Q: What does DFT-HSE06 give for a substitutional copper impurity at the zinc site neighboring a substitutional sulfur impurity at the oxygen site in wurtzite zinc(II) oxide in P63mc (charge 0, spin 1/2, about Cs symmetry, nucleus: Cu with 3 O at 1.91 to 2.12 Å and 1 S at 2.22 Å, part of the defect and with the most spin) (remark: transition-metal guests' couplings missed their lab check; much of the isotropic part may be the PAW potential's error; the orbital term is left out, and may be large)?
A: The isotropic ⁶³Cu hyperfine coupling a is -197 MHz.